| crystal | space group | system | method | remark | result |
|---|---|---|---|---|---|
| Ga$_{6}$Ir$_{4}$Y (001) surface | #121 | film thickness 13.8 Å | DFT (PBEsol) | - | theoretical electronic band gap 0.00 eV |
| Pt$_{3}$RhLa$_{2}$Si$_{4}$ | #115 | - | DFT (PBEsol) | - | E$_{f}$ -1.16 eV atom⁻¹ |
| TaTi$_{2}$Si$_{6}$ (001) surface | #21 | film thickness 6.5 Å | r2SCAN+SOC | - | work function φ 3.92 eV |
| Pt$_{5}$Co$_{3}$ (110) surface | #123 | film thickness 9.5 Å | hybrid DFT (HSE06) | doubtful: it includes the strain energy of another functional's geometry | surface formation energy 1.94 J m-2 |
| Y$_{2}$Ge$_{3}$N$_{4}$O$_{3}$ | - | (100)-cut slab, ≈8-Å-thick layer with the outermost N substituted by As, indices in the ordered crystal's lattice basis | MS-B86bl | - | CBM depth below vacuum 4.82 eV |
| Pd$_{3}$Zr$_{3}$GeSi$_{2}$ | #44 | - | optPBE-vdW | doubtful: it includes the strain energy of another functional's geometry | E$_{f}$ -0.73 eV atom⁻¹ |
| AlCu$_{2}$Co$_{2}$ | #139 | - | DFT (r2SCAN) | doubtful: it relaxed to a cell whose proportions differ from the given one's by over 8% | bulk modulus B 159 GPa |
| Bi$_{5}$SbSe$_{3}$Te$_{6}$ | - | neutral point defect $\mathrm{Se_{Te}}$ (site 4 of 6) in a sheet, 30-atom cell, μ$_{i}$ = μ$_{i}$(pure element) | hybrid DFT (HSE06) | - | E$_{form}$ -0.12 eV |
| SnFe$_{8}$ (001) surface | #139 | film thickness 3.6 Å | hybrid DFT (HSE06) | doubtful | work function φ 4.48 eV |
| Rh$_{5}$W (010) surface | #38 | film thickness 4.1 Å | DFT (r2SCAN) | - | surface formation energy 2.80 J m-2 |
| SnGe$_{3}$ | #25 | - | PET-OMat-S (machine-learned potential) | - | E$_{f}$ 0.04 eV atom⁻¹ |
| Sn$_{4}$TiS$_{5}$Se$_{5}$ | - | 2D form | DFT (LDA) | doubtful | CBM depth below vacuum 5.97 eV |
| Ga$_{3}$Sc$_{9}$O$_{2}$ | #164 | point defect $\mathrm{Zn_{Ga}}$ (site 2 of 2), substituted fraction x = 1/6 | r2SCAN+SOC | - | density of electronic states g(E) within roughly 0.4 eV on either side of the Fermi level 0.821 states/eV per atom |
| Rb$_{4}$SSe (11$\bar{2}$0) surface | #166 | film thickness 8.3 Å | PBEsol+D3(BJ) | - | valence band maximum below the vacuum level 3.38 eV |
| Sn$_{2}$La$_{6}$Te$_{3}$S | #2 | point defect $\mathrm{Hf_{La}}$ (next to 2 S, 1 Sn and 3 Te), substituted fraction x = 1/18 | DFT (r2SCAN) | - | a 4.532 Å; cell length b 9.166 Å; lattice parameter c 10.17 Å; atomic volume change ΔΩ/Ω$_{0}$ -1.166 % |
| Mn$_{2}$TaTi$_{3}$ | - | (101)-cut slab, ≈11-Å-thick layer with the outermost Mn substituted by Cr, indices in the ordered crystal's lattice basis | DFT (r2SCAN) | - | magnetic moment per atom 0.20 μB per atom |
| ZnIr$_{2}$V (110) surface | #123 | film thickness 9.9 Å | PET-OMAD-S (machine-learned potential) | - | surface formation energy 2.56 J m-2 |
| GaCu$_{2}$LaGe | #107 | point defect $\mathrm{Zn_{Ga}}$, substituted fraction x = 1/5 | hybrid DFT (HSE06) | - | density of electronic states g(E) within roughly 0.4 eV on either side of the Fermi level 0.316 states/eV per atom |
| AlZn | #129 | neutral point defect $\mathrm{V_{Zn}}$, 32-site supercell, μ_Zn at the Zn-rich limit | r2SCAN+rVV10 | - | E$_{form}$ 0.60 eV |
| Ir$_{4}$FeY$_{2}$P$_{3}$ | #115 | point defect $\mathrm{Ni_{Fe}}$, substituted fraction x = 1/4 | r2SCAN+rVV10 | - | density of electronic states g(E) within roughly 0.4 eV on either side of the Fermi level 0.284 states/eV per atom; spin polarisation in the vicinity of the Fermi level 3.06 %; net spin magnetic moment per cell 8.823 μ_B; largest single-site spin moment (m$_{max}$) 2.863 μ_B |
| Zn$_{5}$CdSe$_{3}$Te$_{3}$ | #8 | point defect $\mathrm{Au_{Zn}}$ (site 3 of 5), substituted fraction x = 1/15 | AM05 | doubtful: it includes the strain energy of another functional's geometry | substitution energy E$_{sub}$ 1.81 eV |
| MoZrGe (100) surface | #62 | film thickness 14.0 Å | PET-OMat-S (machine-learned potential) | - | surface formation energy 2.42 J m-2 |
| ScYAs$_{2}$O$_{8}$ | #119 | neutral point defect $\mathrm{V_{As}}$ (site 1 of 2), simulation box of 36 atoms | DD-RSH-CAM | - | theoretical energy separation between the highest filled and lowest empty states 1.111 eV; net spin magnetic moment per cell 5 μ_B; largest single-site spin moment (m$_{max}$) 1.170 μ_B |
| LaKSiSe$_{4}$ | #4 | neutral point defect $\mathrm{V_{K}}$, 28-atom cell, μ$_{i}$ = μ$_{i}$(pure element) | r2SCAN+D4 | - | E$_{form}$ 4.00 eV |